Computed values

formula, symmetry, case, functional, remark, result, experimental value
SnHfO4, Cmmm, temperature: 300, Boltzmann equation in the hybrid HSE06, -, "mean phonon thermal conductivity at 300 K from Boltzmann transport with the HSE06 hybrid functional 33.70 W/m·K; κL along the lowest-κ direction at 300 K (HSE06, BTE) 25.49 W/m·K; ratio of κL along the most conductive direction to that along the least conductive at 300 K (Boltzmann transport, HSE06) 1.88; HSE06-BTE average phonon linewidth normalized by frequency at 300 K 1.03 %; relative coherence contribution to the lattice thermal conductivity at 300 K (BTE, HSE06) 0.95 %", -
TiSiO4, Cmmm, "temperature: 300, grain: 20", Boltzmann equation in the hybrid HSE06, -, "mean phonon thermal conductivity at 300 K from Boltzmann transport with the HSE06 hybrid functional 26.65 W/m·K; κL along the lowest-κ direction at 300 K (HSE06, BTE) 20.52 W/m·K; ratio of κL along the most conductive direction to that along the least conductive at 300 K (Boltzmann transport, HSE06) 1.76; HSE06-BTE average phonon linewidth normalized by frequency at 300 K 1.88 %; relative coherence contribution to the lattice thermal conductivity at 300 K (BTE, HSE06) 1.93 %; average lattice thermal conductivity at 300 K for a grain size of 20 nm (HSE06) 10.5 W/m·K", -
rock-salt MgS, -, temperature: 300, Boltzmann equation in the hybrid HSE06, -, "mean phonon thermal conductivity at 300 K from Boltzmann transport with the HSE06 hybrid functional 15.76 W/m·K; κL along the lowest-κ direction at 300 K (HSE06, BTE) 15.76 W/m·K; ratio of κL along the most conductive direction to that along the least conductive at 300 K (Boltzmann transport, HSE06) 1.00; HSE06-BTE average phonon linewidth normalized by frequency at 300 K 1.48 %; relative coherence contribution to the lattice thermal conductivity at 300 K (BTE, HSE06) 1.33 %", -
Rb2CdGeTe4, I-42m, temperature: 300, Boltzmann equation in the hybrid HSE06, -, "mean phonon thermal conductivity at 300 K from Boltzmann transport with the HSE06 hybrid functional 0.65 W/m·K; κL along the lowest-κ direction at 300 K (HSE06, BTE) 0.40 W/m·K; ratio of κL along the most conductive direction to that along the least conductive at 300 K (Boltzmann transport, HSE06) 2.88; HSE06-BTE average phonon linewidth normalized by frequency at 300 K 3.73 %; relative coherence contribution to the lattice thermal conductivity at 300 K (BTE, HSE06) 12.78 %", -
Cu2BaO4, Fmmm, temperature: 300, Boltzmann equation in the hybrid HSE06, -, "mean phonon thermal conductivity at 300 K from Boltzmann transport with the HSE06 hybrid functional 14.32 W/m·K; κL along the lowest-κ direction at 300 K (HSE06, BTE) 3.60 W/m·K; ratio of κL along the most conductive direction to that along the least conductive at 300 K (Boltzmann transport, HSE06) 9.65; HSE06-BTE average phonon linewidth normalized by frequency at 300 K 1.56 %; relative coherence contribution to the lattice thermal conductivity at 300 K (BTE, HSE06) 2.57 %", -
LiPtAsO5, P-1, temperature: 300, Boltzmann equation in the hybrid HSE06, -, "mean phonon thermal conductivity at 300 K from Boltzmann transport with the HSE06 hybrid functional 27.49 W/m·K; lowest principal lattice thermal conductivity κ_lat at T = 300 K with the HSE06 hybrid functional 3.14 W/m·K; κL,max/κL,min (HSE06, 300 K) 16.1; mean relative phonon linewidth at 300 K (HSE06) 1.1 %; relative coherence contribution to the lattice thermal conductivity at 300 K (BTE, HSE06) 0.98 %", -
calcite-type GaBO3, -, temperature: 300, Boltzmann equation in the hybrid HSE06, -, "mean phonon thermal conductivity at 300 K from Boltzmann transport with the HSE06 hybrid functional 15.65 W/m·K; κL along the lowest-κ direction at 300 K (HSE06, BTE) 15.54 W/m·K; ratio of κL along the most conductive direction to that along the least conductive at 300 K (Boltzmann transport, HSE06) 1.02; HSE06-BTE average phonon linewidth normalized by frequency at 300 K 1.16 %; relative coherence contribution to the lattice thermal conductivity at 300 K (BTE, HSE06) 2.57 %", -
ZnBe2O3, Imm2, temperature: 300, Boltzmann equation in the hybrid HSE06, -, "mean phonon thermal conductivity at 300 K from Boltzmann transport with the HSE06 hybrid functional 42.10 W/m·K; κL along the lowest-κ direction at 300 K (HSE06, BTE) 36.41 W/m·K; ratio of κL along the most conductive direction to that along the least conductive at 300 K (Boltzmann transport, HSE06) 1.44; HSE06-BTE average phonon linewidth normalized by frequency at 300 K 0.72 %; relative coherence contribution to the lattice thermal conductivity at 300 K (BTE, HSE06) 0.65 %", -
cristobalite-type BAsO4, -, temperature: 300, Boltzmann equation in the hybrid HSE06, -, "mean phonon thermal conductivity at 300 K from Boltzmann transport with the HSE06 hybrid functional 42.20 W/m·K; κL along the lowest-κ direction at 300 K (HSE06, BTE) 35.32 W/m·K; ratio of κL along the most conductive direction to that along the least conductive at 300 K (Boltzmann transport, HSE06) 1.29; HSE06-BTE average phonon linewidth normalized by frequency at 300 K 0.75 %; relative coherence contribution to the lattice thermal conductivity at 300 K (BTE, HSE06) 0.25 %", -
VSnMgO3F3, P2_1, temperature: 300, Boltzmann equation in the hybrid HSE06, without scattering by spins, "mean phonon thermal conductivity at 300 K from Boltzmann transport with the HSE06 hybrid functional 9.78 W/m·K; κL along the lowest-κ direction at 300 K (HSE06, BTE) 4.59 W/m·K; ratio of κL along the most conductive direction to that along the least conductive at 300 K (Boltzmann transport, HSE06) 3.70", -
AuNaS, Ccc2, temperature: 300, Boltzmann equation in the hybrid HSE06, -, "mean phonon thermal conductivity at 300 K from Boltzmann transport with the HSE06 hybrid functional 0.93 W/m·K; κL along the lowest-κ direction at 300 K (HSE06, BTE) 0.84 W/m·K; ratio of κL along the most conductive direction to that along the least conductive at 300 K (Boltzmann transport, HSE06) 1.31; HSE06-BTE average phonon linewidth normalized by frequency at 300 K 4.30 %; relative coherence contribution to the lattice thermal conductivity at 300 K (BTE, HSE06) 20.00 %", -
IrPt2TeSe5, Pm, temperature: 300, Boltzmann equation in the hybrid HSE06, -, "mean phonon thermal conductivity at 300 K from Boltzmann transport with the HSE06 hybrid functional 22.75 W/m·K; κL along the lowest-κ direction at 300 K (HSE06, BTE) 3.81 W/m·K; ratio of κL along the most conductive direction to that along the least conductive at 300 K (Boltzmann transport, HSE06) 12.10; HSE06-BTE average phonon linewidth normalized by frequency at 300 K 0.27 %; relative coherence contribution to the lattice thermal conductivity at 300 K (BTE, HSE06) 0.35 %", -
B2O3, Aea2, temperature: 300, Boltzmann equation in the hybrid HSE06, -, "mean phonon thermal conductivity at 300 K from Boltzmann transport with the HSE06 hybrid functional 69.66 W/m·K; lowest principal lattice thermal conductivity κ_lat at T = 300 K with the HSE06 hybrid functional 63.9 W/m·K; ratio of κL along the most conductive direction to that along the least conductive at 300 K (Boltzmann transport, HSE06) 1.14; HSE06-BTE average phonon linewidth normalized by frequency at 300 K 0.51 %; relative coherence contribution to the lattice thermal conductivity at 300 K (BTE, HSE06) 0.48 %", B2O3 (amorphous): thermal conductivity 0.58 W/(m K) (300 K)
Sc4MgLi2Ge2Si6O24, P-1, temperature: 300, Boltzmann equation in the hybrid HSE06, -, "mean phonon thermal conductivity at 300 K from Boltzmann transport with the HSE06 hybrid functional 3.71 W/m·K; mean relative phonon linewidth at 300 K (HSE06) 2.4 %; relative coherence contribution to the lattice thermal conductivity at 300 K (BTE, HSE06) 19.15 %", -
ZnGeTeO6, P4_2nm, temperature: 300, Boltzmann equation in the hybrid HSE06, -, "mean phonon thermal conductivity at 300 K from Boltzmann transport with the HSE06 hybrid functional 15.70 W/m·K; κL along the lowest-κ direction at 300 K (HSE06, BTE) 15.26 W/m·K; ratio of κL along the most conductive direction to that along the least conductive at 300 K (Boltzmann transport, HSE06) 1.09; HSE06-BTE average phonon linewidth normalized by frequency at 300 K 1.18 %; relative coherence contribution to the lattice thermal conductivity at 300 K (BTE, HSE06) 2.91 %", -
delafossite CuLaO2, -, "temperature: 300, grain: 50", Boltzmann equation in the hybrid HSE06, -, "mean phonon thermal conductivity at 300 K from Boltzmann transport with the HSE06 hybrid functional 18.05 W/m·K; κL along the lowest-κ direction at 300 K (HSE06, BTE) 14.41 W/m·K; ratio of κL along the most conductive direction to that along the least conductive at 300 K (Boltzmann transport, HSE06) 1.76; HSE06-BTE average phonon linewidth normalized by frequency at 300 K 2.61 %; relative coherence contribution to the lattice thermal conductivity at 300 K (BTE, HSE06) 0.89 %; direction-averaged κL for 50 nm grains at 300 K from the HSE06 phonon BTE 5.71 W/m·K", -
Sc2Cu3TlS5, Cmcm, temperature: 300, Boltzmann equation in the hybrid HSE06, -, "mean phonon thermal conductivity at 300 K from Boltzmann transport with the HSE06 hybrid functional 1.04 W/m·K; κL along the lowest-κ direction at 300 K (HSE06, BTE) 0.66 W/m·K; ratio of κL along the most conductive direction to that along the least conductive at 300 K (Boltzmann transport, HSE06) 2.26; mean relative phonon linewidth at 300 K (HSE06) 6.0 %; proportion of κ_lat carried by interband phonon tunnelling at 300 K in HSE06 26 %", -
ZnGeN2, P-4m2, "temperature: 300, grain: 20", Boltzmann equation in the hybrid HSE06, -, "mean phonon thermal conductivity at 300 K from Boltzmann transport with the HSE06 hybrid functional 76.51 W/m·K; κL along the lowest-κ direction at 300 K (HSE06, BTE) 65.57 W/m·K; ratio of κL along the most conductive direction to that along the least conductive at 300 K (Boltzmann transport, HSE06) 1.25; HSE06-BTE average phonon linewidth normalized by frequency at 300 K 0.42 %; relative coherence contribution to the lattice thermal conductivity at 300 K (BTE, HSE06) 0.09 %; average lattice thermal conductivity at 300 K for a grain size of 20 nm (HSE06) 12.9 W/m·K", -
Ta2TeO8, P2_1/c, temperature: 300, Boltzmann equation in the hybrid HSE06, -, "mean phonon thermal conductivity at 300 K from Boltzmann transport with the HSE06 hybrid functional 12.75 W/m·K; lowest principal lattice thermal conductivity κ_lat at T = 300 K with the HSE06 hybrid functional 8.20 W/m·K; ratio of κL along the most conductive direction to that along the least conductive at 300 K (Boltzmann transport, HSE06) 2.05; HSE06-BTE average phonon linewidth normalized by frequency at 300 K 1.38 %; relative coherence contribution to the lattice thermal conductivity at 300 K (BTE, HSE06) 3.84 %", -
TlCuCdSiS4, P31, temperature: 300, Boltzmann equation in the hybrid HSE06, -, "mean phonon thermal conductivity at 300 K from Boltzmann transport with the HSE06 hybrid functional 0.71 W/m·K; κL along the lowest-κ direction at 300 K (HSE06, BTE) 0.61 W/m·K; ratio of κL along the most conductive direction to that along the least conductive at 300 K (Boltzmann transport, HSE06) 1.24; mean relative phonon linewidth at 300 K (HSE06) 6.5 %; proportion of κ_lat carried by interband phonon tunnelling at 300 K in HSE06 25 %", -
WBe3N4, P-43m, "temperature: 300, grain: 20", Boltzmann equation in the hybrid HSE06, -, "mean phonon thermal conductivity at 300 K from Boltzmann transport with the HSE06 hybrid functional 57.46 W/m·K; κL along the lowest-κ direction at 300 K (HSE06, BTE) 57.46 W/m·K; ratio of κL along the most conductive direction to that along the least conductive at 300 K (Boltzmann transport, HSE06) 1.00; HSE06-BTE average phonon linewidth normalized by frequency at 300 K 0.40 %; relative coherence contribution to the lattice thermal conductivity at 300 K (BTE, HSE06) 1.00 %; average lattice thermal conductivity at 300 K for a grain size of 20 nm (HSE06) 12.3 W/m·K", -
SnAl2GaKP4, P6_3mc, temperature: 300, Boltzmann equation in the hybrid HSE06, -, "mean phonon thermal conductivity at 300 K from Boltzmann transport with the HSE06 hybrid functional 11.09 W/m·K; κL along the lowest-κ direction at 300 K (HSE06, BTE) 1.81 W/m·K; ratio of κL along the most conductive direction to that along the least conductive at 300 K (Boltzmann transport, HSE06) 8.70; HSE06-BTE average phonon linewidth normalized by frequency at 300 K 0.63 %; relative coherence contribution to the lattice thermal conductivity at 300 K (BTE, HSE06) 0.73 %", -
Ti4O5N2, P-1, temperature: 300, Boltzmann equation in the hybrid HSE06, -, "mean phonon thermal conductivity at 300 K from Boltzmann transport with the HSE06 hybrid functional 3.29 W/m·K; κL along the lowest-κ direction at 300 K (HSE06, BTE) 2.87 W/m·K; ratio of κL along the most conductive direction to that along the least conductive at 300 K (Boltzmann transport, HSE06) 1.31; HSE06-BTE average phonon linewidth normalized by frequency at 300 K 5.48 %; relative coherence contribution to the lattice thermal conductivity at 300 K (BTE, HSE06) 33.98 %", -
AlLaSr2O5, P2_1/c, temperature: 300, Boltzmann equation in the hybrid HSE06, -, "mean phonon thermal conductivity at 300 K from Boltzmann transport with the HSE06 hybrid functional 2.01 W/m·K; κL along the lowest-κ direction at 300 K (HSE06, BTE) 1.77 W/m·K; ratio of κL along the most conductive direction to that along the least conductive at 300 K (Boltzmann transport, HSE06) 1.31; HSE06-BTE average phonon linewidth normalized by frequency at 300 K 3.67 %; relative coherence contribution to the lattice thermal conductivity at 300 K (BTE, HSE06) 28.34 %", -